| Compound | Space group | Case | Theory | Remark | Result |
|---|---|---|---|---|---|
| LiEu2YS4 | Pnma | - | r2SCAN | - | Wulff-shape surface energy Σγ_hkl A_hkl/ΣA_hkl 0.51 J/m^2; dominant facet family's share of the equilibrium crystal shape (ECS) area 66 %; flatness of the Wulff polyhedron 1.01; elongation of the Wulff polyhedron 1.03; ECS sphericity 0.82; energy of formation of a 5 nm nanocrystal -2.142 eV/atom |
| Ir3Si7 | Im-3m | - | r2SCAN | - | Wulff-shape surface energy Σγ_hkl A_hkl/ΣA_hkl 1.42 J/m^2; flatness of the Wulff polyhedron 1; elongation of the Wulff polyhedron 1; ECS sphericity 0.95; energy of formation of a 5 nm nanocrystal -0.308 eV/atom |
| tetragonal N5 Y1 Zr2 | #123 | - | r2SCAN | - | Wulff-shape surface energy Σγ_hkl A_hkl/ΣA_hkl 0.86 J/m^2; dominant facet family's share of the equilibrium crystal shape (ECS) area 38 %; flatness of the Wulff polyhedron 1.54; elongation of the Wulff polyhedron 1; ECS sphericity 0.84; energy of formation of a 5 nm nanocrystal -1.200 eV/atom |
| monoclinic Cl2 La2 O7 Ta2 | #12 | - | r2SCAN | - | Wulff-shape surface energy Σγ_hkl A_hkl/ΣA_hkl 0.36 J/m^2; dominant facet family's share of the equilibrium crystal shape (ECS) area 49 %; flatness of the Wulff polyhedron 1.44; elongation of the Wulff polyhedron 2.17; ECS sphericity 0.74; energy of formation of a 5 nm nanocrystal -3.203 eV/atom |
| VW3Hg | P4/nmm | - | r2SCAN | - | Wulff-shape surface energy Σγ_hkl A_hkl/ΣA_hkl 1.34 J/m^2; dominant facet family's share of the equilibrium crystal shape (ECS) area 65 %; flatness of the Wulff polyhedron 3.67; elongation of the Wulff polyhedron 1; ECS sphericity 0.69; energy of formation of a 5 nm nanocrystal 0.321 eV/atom |
| RbMgBi | P4/nmm | - | r2SCAN+rVV10 | - | Wulff-shape surface energy Σγ_hkl A_hkl/ΣA_hkl 0.33 J/m^2; dominant facet family's share of the equilibrium crystal shape (ECS) area 50 %; flatness of the Wulff polyhedron 2.53; elongation of the Wulff polyhedron 1; ECS sphericity 0.81; energy of formation of a 5 nm nanocrystal -0.510 eV/atom |
| K2C3O3N3H | Cmcm | - | r2SCAN | - | Wulff-shape surface energy Σγ_hkl A_hkl/ΣA_hkl 0.25 J/m^2; dominant facet family's share of the equilibrium crystal shape (ECS) area 52 %; flatness of the Wulff polyhedron 1.88; elongation of the Wulff polyhedron 1.03; ECS sphericity 0.83; energy of formation of a 5 nm nanocrystal -0.996 eV/atom |
| trigonal C11 Sb1 Ta12 | #164 | - | r2SCAN | - | Wulff-shape surface energy Σγ_hkl A_hkl/ΣA_hkl 0.88 J/m^2; dominant facet family's share of the equilibrium crystal shape (ECS) area 77 %; flatness of the Wulff polyhedron 6.18; elongation of the Wulff polyhedron 1; ECS sphericity 0.54; energy of formation of a 5 nm nanocrystal -0.488 eV/atom |
| BaRuO4 | P21/c | - | r2SCAN | - | Wulff-shape surface energy Σγ_hkl A_hkl/ΣA_hkl 0.35 J/m^2; dominant facet family's share of the equilibrium crystal shape (ECS) area 37 %; flatness of the Wulff polyhedron 1.02; elongation of the Wulff polyhedron 1.32; ECS sphericity 0.87; energy of formation of a 5 nm nanocrystal -1.759 eV/atom |
| monoclinic ordered Zn7In0.5Ga1.5O10 | #10 | - | PBEsol | - | Wulff-shape surface energy Σγ_hkl A_hkl/ΣA_hkl 0.53 J/m^2; dominant facet family's share of the equilibrium crystal shape (ECS) area 64 %; flatness of the Wulff polyhedron 3.25; elongation of the Wulff polyhedron 1.02; ECS sphericity 0.69; energy of formation of a 5 nm nanocrystal -1.504 eV/atom |
| rhombohedral Cl12 Mo6 S14 Ti1 | #166 | - | r2SCAN+D4 | - | Wulff-shape surface energy Σγ_hkl A_hkl/ΣA_hkl 0.19 J/m^2; dominant facet family's share of the equilibrium crystal shape (ECS) area 50 %; flatness of the Wulff polyhedron 1.83; elongation of the Wulff polyhedron 1; energy of formation of a 5 nm nanocrystal -0.972 eV/atom |
| tetragonal Fe11 Ge1 Y1 | #129 | - | r2SCAN | - | Wulff-shape surface energy Σγ_hkl A_hkl/ΣA_hkl 1.39 J/m^2; dominant facet family's share of the equilibrium crystal shape (ECS) area 53 %; flatness of the Wulff polyhedron 2.29; elongation of the Wulff polyhedron 1; energy of formation of a 5 nm nanocrystal 0.066 eV/atom |
| monoclinic Cs1 Mo3 Rb1 Sb3 Se3 Tc3 | #11 | - | r2SCAN+rVV10 | - | Wulff-shape surface energy Σγ_hkl A_hkl/ΣA_hkl 0.36 J/m^2; dominant facet family's share of the equilibrium crystal shape (ECS) area 31 %; flatness of the Wulff polyhedron 1.06; elongation of the Wulff polyhedron 3.75; energy of formation of a 5 nm nanocrystal -0.407 eV/atom |
| cubic Cs1 O3 Pa1 | #221 | - | r2SCAN | - | Wulff-shape surface energy Σγ_hkl A_hkl/ΣA_hkl 0.81 J/m^2; flatness of the Wulff polyhedron 1; elongation of the Wulff polyhedron 1; ECS sphericity 0.94; energy of formation of a 5 nm nanocrystal -3.186 eV/atom |
| hexagonal YI (yttrium monoiodide) | #187 | face: (0 0 1) | r2SCAN | with most of the surface rearranged | Wulff-shape surface energy Σγ_hkl A_hkl/ΣA_hkl 0.49 J/m^2; dominant facet family's share of the equilibrium crystal shape (ECS) area 57 %; flatness of the Wulff polyhedron 1.3; elongation of the Wulff polyhedron 1; ECS sphericity 0.93; energy of formation of a 5 nm nanocrystal -0.825 eV/atom |
| LaSnAsO | P-3m1 | - | r2SCAN+rVV10 | - | Wulff-shape surface energy Σγ_hkl A_hkl/ΣA_hkl 0.47 J/m^2; dominant facet family's share of the equilibrium crystal shape (ECS) area 51 %; flatness of the Wulff polyhedron 1.96; elongation of the Wulff polyhedron 1; ECS sphericity 0.79; energy of formation of a 5 nm nanocrystal -1.875 eV/atom |
| tetragonal As1 Ca3 Cs1 Si1 | #129 | - | r2SCAN | - | Wulff-shape surface energy Σγ_hkl A_hkl/ΣA_hkl 0.27 J/m^2; dominant facet family's share of the equilibrium crystal shape (ECS) area 60 %; flatness of the Wulff polyhedron 4.13; elongation of the Wulff polyhedron 1; energy of formation of a 5 nm nanocrystal -0.636 eV/atom |
| tetragonal Br1 La3 O2 Ru1 Sb1 Si1 | #129 | - | r2SCAN | - | Wulff-shape surface energy Σγ_hkl A_hkl/ΣA_hkl 0.29 J/m^2; dominant facet family's share of the equilibrium crystal shape (ECS) area 82 %; flatness of the Wulff polyhedron 8.55; elongation of the Wulff polyhedron 1; ECS sphericity 0.48 |
| hexagonal Na1 O2 Ta1 | #194 | - | r2SCAN | - | Wulff-shape surface energy Σγ_hkl A_hkl/ΣA_hkl 1.47 J/m^2; dominant facet family's share of the equilibrium crystal shape (ECS) area 34 %; flatness of the Wulff polyhedron 1.4; elongation of the Wulff polyhedron 1; ECS sphericity 0.90; energy of formation of a 5 nm nanocrystal -2.308 eV/atom |
| rhombohedral CaIrO3 (calcium iridate) | #148 | - | r2SCAN | - | Wulff-shape surface energy Σγ_hkl A_hkl/ΣA_hkl 1.08 J/m^2; dominant facet family's share of the equilibrium crystal shape (ECS) area 36 %; elongation of the Wulff polyhedron 1; energy of formation of a 5 nm nanocrystal -1.676 eV/atom |
| hexagonal Bi3 Ca5 | #193 | - | r2SCAN+rVV10 | - | Wulff-shape surface energy Σγ_hkl A_hkl/ΣA_hkl 0.71 J/m^2; dominant facet family's share of the equilibrium crystal shape (ECS) area 35 %; flatness of the Wulff polyhedron 1.3; elongation of the Wulff polyhedron 1; ECS sphericity 0.95; energy of formation of a 5 nm nanocrystal -0.858 eV/atom |
| triclinic Rb2 Sn1 Te3 | #2 | - | r2SCAN+rVV10 | - | Wulff-shape surface energy Σγ_hkl A_hkl/ΣA_hkl 0.20 J/m^2; dominant facet family's share of the equilibrium crystal shape (ECS) area 17 %; flatness of the Wulff polyhedron 1.27; elongation of the Wulff polyhedron 1.23; ECS sphericity 0.90; energy of formation of a 5 nm nanocrystal -0.755 eV/atom |
| Pt4Si7 | P63/mmc | - | r2SCAN | - | Wulff-shape surface energy Σγ_hkl A_hkl/ΣA_hkl 1.04 J/m^2; dominant facet family's share of the equilibrium crystal shape (ECS) area 48 %; flatness of the Wulff polyhedron 1.05; elongation of the Wulff polyhedron 1; ECS sphericity 0.92; energy of formation of a 5 nm nanocrystal -0.346 eV/atom |
| KHf4Cu2Si4P2Se2F | I4/mmm | - | r2SCAN+rVV10 | - | Wulff-shape surface energy Σγ_hkl A_hkl/ΣA_hkl 0.34 J/m^2; dominant facet family's share of the equilibrium crystal shape (ECS) area 83 %; flatness of the Wulff polyhedron 10.28; elongation of the Wulff polyhedron 1; ECS sphericity 0.44 |
| monoclinic Al2 Cs1 F15 Hf2 | #5 | - | r2SCAN | with most of the surface rearranged | Wulff-shape surface energy Σγ_hkl A_hkl/ΣA_hkl 0.41 J/m^2; dominant facet family's share of the equilibrium crystal shape (ECS) area 38 % |
| tetragonal GeSe2 (germanium diselenide) | #137 | - | r2SCAN+rVV10 | - | Wulff-shape surface energy Σγ_hkl A_hkl/ΣA_hkl 0.27 J/m^2; dominant facet family's share of the equilibrium crystal shape (ECS) area 51 %; flatness of the Wulff polyhedron 2.88; elongation of the Wulff polyhedron 1; ECS sphericity 0.77; energy of formation of a 5 nm nanocrystal -0.206 eV/atom |
| Nd4Si2O7Te2S | I41/amd | face: (0 0 1) | r2SCAN | - | Wulff-shape surface energy Σγ_hkl A_hkl/ΣA_hkl 0.62 J/m^2; dominant facet family's share of the equilibrium crystal shape (ECS) area 94 %; flatness of the Wulff polyhedron 1.26; elongation of the Wulff polyhedron 1; ECS sphericity 0.85; energy of formation of a 5 nm nanocrystal -2.872 eV/atom |
| langbeinite-type Rb2Mg2(SO4)3 | - | - | r2SCAN | with most of the surface rearranged | Wulff-shape surface energy Σγ_hkl A_hkl/ΣA_hkl 0.62 J/m^2; flatness of the Wulff polyhedron 1; elongation of the Wulff polyhedron 1; energy of formation of a 5 nm nanocrystal -2.060 eV/atom |
| monoclinic C8 Hf9 Hg5 | #12 | face: (1 1 -11) | r2SCAN | - | Wulff-shape surface energy Σγ_hkl A_hkl/ΣA_hkl 0.60 J/m^2; dominant facet family's share of the equilibrium crystal shape (ECS) area 79 %; flatness of the Wulff polyhedron 6.81; elongation of the Wulff polyhedron 1.2; ECS sphericity 0.50; energy of formation of a 5 nm nanocrystal -0.676 eV/atom |
| monoclinic La2 Ni1 Si1 | #11 | - | r2SCAN | - | Wulff-shape surface energy Σγ_hkl A_hkl/ΣA_hkl 0.97 J/m^2; dominant facet family's share of the equilibrium crystal shape (ECS) area 18 %; flatness of the Wulff polyhedron 1.05; elongation of the Wulff polyhedron 1.1; ECS sphericity 0.94; energy of formation of a 5 nm nanocrystal -0.408 eV/atom |
| tetragonal Ba2 Hf1 S4 | #139 | - | r2SCAN+rVV10 | - | Wulff-shape surface energy Σγ_hkl A_hkl/ΣA_hkl 0.61 J/m^2; dominant facet family's share of the equilibrium crystal shape (ECS) area 38 %; flatness of the Wulff polyhedron 1.19; elongation of the Wulff polyhedron 1; ECS sphericity 0.88; energy of formation of a 5 nm nanocrystal -2.118 eV/atom |
| cubic GeS (germanium monosulfide) | #198 | - | r2SCAN+rVV10 | - | Wulff-shape surface energy Σγ_hkl A_hkl/ΣA_hkl 0.43 J/m^2; flatness of the Wulff polyhedron 1; elongation of the Wulff polyhedron 1; ECS sphericity 0.92; energy of formation of a 5 nm nanocrystal -0.154 eV/atom |